DFT results

Calculations on an undercoordinated Si site (three C neighbors, one dangling bond) to which Cl has been added near the boundary between Al$_2$O$_3$ and 4H-SiC(0001) (0.9 Å into the 4H-SiC from interface 1, the Si face, (0001), of 4H-SiC against Al2O3) with r2SCAN (remark: one site in one model; the site was built around H, so may be tight; a lower structure may be missing; not checked against measurements) yield an energy required to remove the Cl atom to a free neutral atom at fixed defect charge 0 of 2.77 eV, an E$_{bind}$ relative to an isolated Cl atom (Fermi energy at the 4H-SiC VBM, positive for exothermic binding) of 1.63 eV, a Cl binding energy E$_b$ (free-atom reference, positive if bound, E$_F$ at 4H-SiC midgap) of 2.77 eV and a binding energy with respect to free atomic chlorine for a Fermi level at the 4H-SiC conduction-band edge (positive means favourable) of 2.29 eV.
Calculations on a Si dangling bond (backed by three C) with added Cl near the interface of nitrided SiO2 on the polar faces of 4H-SiC (0.7 Å into the 4H-SiC from interface 1, the Si face, (0001), of 4H-SiC against nitrided SiO2) with HISS (remark: one site in one model; the site was built around H, so may be tight; a lower structure may be missing; not checked against measurements) yield an energy required to remove the Cl atom to a free neutral atom at fixed defect charge 0 of 4.23 eV, an E$_{bind}$ relative to an isolated Cl atom (Fermi energy at the 4H-SiC VBM, positive for exothermic binding) of 2.41 eV, a Cl binding energy E$_b$ (free-atom reference, positive if bound, E$_F$ at 4H-SiC midgap) of 4.23 eV and a binding energy with respect to free atomic chlorine for a Fermi level at the 4H-SiC conduction-band edge (positive means favourable) of 3.86 eV.
Calculations on a Si dangling bond (backed by three Si, a centre of the Pb family) with added Cl near the interface of SiO$_2$ on a Si(110) substrate (0.8 Å into the Si from interface 2) with HISS (remark: one site in one model; the site was built around H, so may be tight; a lower structure may be missing; not checked against measurements) yield an energy required to remove the Cl atom to a free neutral atom at fixed defect charge 0 of 3.00 eV, a Cl detachment energy to a free atom (electron chemical potential at the Si valence band top, positive if bound) of 2.75 eV, a dissociation energy to release a free Cl atom with the Fermi level at midgap of Si (positive if bound) of 3.00 eV and a binding energy relative to an isolated Cl atom with the Fermi level at the Si conduction band minimum (positive = bound) of 3.00 eV.
With HSE06, we obtain for a Ge dangling bond (backed by three Ge) with added Cl near the interface of GeO2 on Ge(001) (1.5 Å into the Ge from interface 2) (remark: one site in one model; the site was built around H, so may be tight; a lower structure may be missing; not checked against measurements) an energy required to remove the Cl atom to a free neutral atom at fixed defect charge 0 of 2.64 eV, a Cl detachment energy to a free atom (electron chemical potential at the Ge valence band top, positive if bound) of 2.64 eV, a dissociation energy to release a free Cl atom with the Fermi level at midgap of Ge (positive if bound) of 2.33 eV and a binding energy relative to an isolated Cl atom with the Fermi level at the Ge conduction band minimum (positive = bound) of 2.00 eV.